Simulation summary

Within ωB97X-D3(BJ), the vapor-phase ligand metathesis of NbF₅ with SiCl(CH₃)₃ giving NbClF₄ and SiF(CH₃)₃ is found to have a singlet TS entropy relative to isolated reactants (T = 298 K, p = 1 bar) of -166.9 J/(mol K) and a vibrational zero-point component of Δ‡H on the singlet PES referenced to the separated reactants of 2.9 kJ/mol.
Within ωB97X-D3(BJ), the gas-phase reaction Rh(CH₂CHCH₂)₃ + CH₃SH → Rh(CH₂CHCH₂)₂(CH₃S) + CH₃CHCH₂ is found to have a singlet TS entropy relative to isolated reactants (T = 298 K, p = 1 bar) of -183.0 J/(mol K) and a vibrational zero-point component of Δ‡H on the singlet PES referenced to the separated reactants of -1.6 kJ/mol.
Within ωB97X-D3(BJ), the gas-phase abstraction reaction of O atoms with SiCl(CH₃)₃ to give SiCl(CH₂)(CH₃)₂ and OH is found to have an entropy of activation along the spin-triplet route from free reactants at 298 K (1 bar standard state) of -110.3 J/(mol K) and a zero-point energy contribution to the activation enthalpy relative to the separated reactants on the triplet pathway of -15.8 kJ/mol.
the gas-phase ligand exchange MoCp2Cl2 + Si2H6 → MoHCp2Cl + SiH3SiH2Cl was studied in ωB97X-D3(BJ), where its singlet TS entropy relative to isolated reactants (T = 298 K, p = 1 bar) equals -177.1 J/(mol K) and its vibrational zero-point component of Δ‡H on the singlet PES referenced to the separated reactants equals 4.9 kJ/mol.
the gas-phase silylation Ir(acac)(CO)2 + Si2Cl6 → Ir(SiCl3)(CO)2 + SiCl3OC(CH3)(CHC(CH3)(O)) (acac: acetylacetonate) was studied in ωB97X-D3(BJ), where its singlet TS entropy relative to isolated reactants (T = 298 K, p = 1 bar) equals -187.1 J/(mol K) and its vibrational zero-point component of Δ‡H on the singlet PES referenced to the separated reactants equals -0.2 kJ/mol.
the oxidative addition reaction Mo(CH₂CHCHCH₂)₂ + SiH₂Cl₂ → Mo(CH₂CHCHCH₂)₂(SiH₂Cl)Cl in the gas phase was studied in ωB97X-D3(BJ), where its entropy of activation along the spin-triplet route from free reactants at 298 K (1 bar standard state) equals -189.5 J/(mol K) and its zero-point energy contribution to the activation enthalpy relative to the separated reactants on the triplet pathway equals 7.3 kJ/mol.
Within ωB97X-D3(BJ), the gas-phase metathesis reaction Pt(C5H7O2)2 + SiH₂Cl₂ ⟶ PtH(C5H7O2) + SiHCl₂OC(CH₃)(CHC(CH₃)(O)) (acac: acetylacetonate) is found to have a singlet TS entropy relative to isolated reactants (T = 298 K, p = 1 bar) of -158.5 J/(mol K) and a vibrational zero-point component of Δ‡H on the singlet PES referenced to the separated reactants of -0.5 kJ/mol.
Within ωB97X-D3(BJ), the gas-phase abstraction ScCp2Cl + SiH3 → ScCp2 + SiH3Cl is found to have a ΔS‡(298 K, 1 bar) relative to separated reactants on the doublet surface of -177.3 J/(mol K) and a ΔZPE‡ (doublet, relative to separated reactants) of 8.5 kJ/mol.
Within ωB97X-D3(BJ), the protonolysis reaction MoF₅ + CH₃CH(CH₃)OH → Mo(CH₃CH(CH₃)O)F₄ + HF in the gas phase is found to have a ΔS‡(298 K, 1 bar) relative to separated reactants on the doublet surface of -189.8 J/(mol K) and a ΔZPE‡ (doublet, relative to separated reactants) of -3.4 kJ/mol.
the gas-phase protolysis InH2(CH3) + H2 → InH3 + CH4 was studied in ωB97X-D3(BJ), where its singlet TS entropy relative to isolated reactants (T = 298 K, p = 1 bar) equals -121.9 J/(mol K) and its vibrational zero-point component of Δ‡H on the singlet PES referenced to the separated reactants equals 10.8 kJ/mol.
the gas-phase abstraction reaction of Br atoms with SiH₂Cl₂ to give SiHCl₂ and HBr was studied in ωB97X-D3(BJ), where its ΔS‡(298 K, 1 bar) relative to separated reactants on the doublet surface equals -78.4 J/(mol K) and its ΔZPE‡ (doublet, relative to separated reactants) equals -7.3 kJ/mol.
Within ωB97X-D3(BJ), the gas-phase protolysis Ga(C2H5)3 + PH3 → Ga(C2H5)2(PH2) + C2H6 is found to have a singlet TS entropy relative to isolated reactants (T = 298 K, p = 1 bar) of -159.2 J/(mol K) and a vibrational zero-point component of Δ‡H on the singlet PES referenced to the separated reactants of 4.4 kJ/mol.
the gas-phase silylation SiH2I2 + Si2Cl6 → SiH2ISiCl3 + SiCl3I was studied in ωB97X-D3(BJ), where its singlet TS entropy relative to isolated reactants (T = 298 K, p = 1 bar) equals -180.9 J/(mol K) and its vibrational zero-point component of Δ‡H on the singlet PES referenced to the separated reactants equals -0.6 kJ/mol.
Within ωB97X-D3(BJ), the gas-phase metathesis reaction Sb(N(CH₃)₂)3 + BH₃ ⟶ SbH(N(CH₃)₂)2 + BH₂N(CH₃)₂ is found to have a singlet TS entropy relative to isolated reactants (T = 298 K, p = 1 bar) of -159.2 J/(mol K) and a vibrational zero-point component of Δ‡H on the singlet PES referenced to the separated reactants of 13.2 kJ/mol.
the vapor-phase ligand metathesis of TaH₃I₂ with SiH₄ giving TaH₄I and SiH₃I was studied in ωB97X-D3(BJ), where its singlet TS entropy relative to isolated reactants (T = 298 K, p = 1 bar) equals -171.4 J/(mol K) and its vibrational zero-point component of Δ‡H on the singlet PES referenced to the separated reactants equals 15.6 kJ/mol.
Within ωB97X-D3(BJ), the gas-phase reaction NbF₅ + CH₃SH → Nb(CH₃S)F₄ + HF is found to have a singlet TS entropy relative to isolated reactants (T = 298 K, p = 1 bar) of -161.2 J/(mol K) and a vibrational zero-point component of Δ‡H on the singlet PES referenced to the separated reactants of -1.1 kJ/mol.
Sb(N(CH₃)₂)3(g) + O(g) → Sb(CH₃NCH₂)(N(CH₃)₂)2(g) + OH(g) was studied in ωB97X-D3(BJ), where its entropy of activation along the spin-triplet route from free reactants at 298 K (1 bar standard state) equals -107.3 J/(mol K) and its zero-point energy contribution to the activation enthalpy relative to the separated reactants on the triplet pathway equals -15.8 kJ/mol.
the oxidative addition reaction MoBr₄ + H₂O → MoH(OH)Br₄ in the gas phase was studied in ωB97X-D3(BJ), where its entropy of activation along the spin-triplet route from free reactants at 298 K (1 bar standard state) equals -138.7 J/(mol K) and its zero-point energy contribution to the activation enthalpy relative to the separated reactants on the triplet pathway equals -3.3 kJ/mol.
the vapor-phase ligand metathesis of InF₃ with GeH₄ giving InHF₂ and GeH₃F was studied in ωB97X-D3(BJ), where its singlet TS entropy relative to isolated reactants (T = 298 K, p = 1 bar) equals -130.5 J/(mol K) and its vibrational zero-point component of Δ‡H on the singlet PES referenced to the separated reactants equals 3.9 kJ/mol.
Within ωB97X-D3(BJ), the gas-phase metathesis (C5H5)2MoH2 + TiCl₄ → (C5H5)2MoHCl + TiHCl₃ is found to have a singlet TS entropy relative to isolated reactants (T = 298 K, p = 1 bar) of -173.9 J/(mol K) and a vibrational zero-point component of Δ‡H on the singlet PES referenced to the separated reactants of 3.2 kJ/mol.
Within ωB97X-D3(BJ), the gas-phase protolysis WOF4 + HBr → WOBrF3 + HF is found to have a singlet TS entropy relative to isolated reactants (T = 298 K, p = 1 bar) of -143.9 J/(mol K) and a vibrational zero-point component of Δ‡H on the singlet PES referenced to the separated reactants of 2.0 kJ/mol.
the gas-phase protolysis Ti(N(CH3)2)3Cp + CH3OH → Ti(N(CH3)2)3(CH3O) + CpH was studied in ωB97X-D3(BJ), where its singlet TS entropy relative to isolated reactants (T = 298 K, p = 1 bar) equals -173.1 J/(mol K) and its vibrational zero-point component of Δ‡H on the singlet PES referenced to the separated reactants equals -9.7 kJ/mol.
Within ωB97X-D3(BJ), the vapor-phase ligand metathesis of MoH(O)₂Br with SiH₄ giving MoH₂(O)₂ and SiH₃Br is found to have a singlet TS entropy relative to isolated reactants (T = 298 K, p = 1 bar) of -145.5 J/(mol K) and a vibrational zero-point component of Δ‡H on the singlet PES referenced to the separated reactants of 7.6 kJ/mol.
the gas-phase protolysis Rh(MeCp)(chd) + HI → Rh(chd)I + MeCpH (MeCpH: 1-methylcyclopentadiene, chd: 1,3-cyclohexadiene) was studied in ωB97X-D3(BJ), where its singlet TS entropy relative to isolated reactants (T = 298 K, p = 1 bar) equals -148.7 J/(mol K) and its vibrational zero-point component of Δ‡H on the singlet PES referenced to the separated reactants equals 0.1 kJ/mol.
the gas-phase reaction of Ru(CH₂CHCH₂)₂(cod) with Si₂H₆ giving Ru(CH₂CHCH₂)(SiH₃)(cod) and SiH₃CH₂CHCH₂ (cod: 1,5-cyclooctadiene) was studied in ωB97X-D3(BJ), where its singlet TS entropy relative to isolated reactants (T = 298 K, p = 1 bar) equals -153.2 J/(mol K) and its vibrational zero-point component of Δ‡H on the singlet PES referenced to the separated reactants equals 2.4 kJ/mol.
Within ωB97X-D3(BJ), SiH₂(CH₃)(N(CH₃)₂) + Al(CH₃)₃ → SiH(CH₃)₂(N(CH₃)₂) + AlH(CH₃)₂ (gas phase, ligand exchange) is found to have a singlet TS entropy relative to isolated reactants (T = 298 K, p = 1 bar) of -193.8 J/(mol K) and a vibrational zero-point component of Δ‡H on the singlet PES referenced to the separated reactants of 13.0 kJ/mol.